Simulation summary

According to PBE0-D3(BJ)/SMD//B3LYP-D4, the aqueous cleavage of the Ge-O bond of Ge(GeH3)3-OGeH3 (a cluster model of germanium's native oxide) by water (3 further explicit waters, in pure water, direct path with no adduct) (remark: this method missed its lab check; the change with temperature is unreliable) has a log10 of the Eyring rate per bond in s⁻¹ (80 °C, in pure water) of -3.5 and a log10 of the Eyring rate per bond in s⁻¹ (160 °C, in pure water) of -2.1.